According to PET-OMat-S (machine-learned potential), MoLu₃O [R3̄c] has an atomic volume of 20.3 Å^3/atom.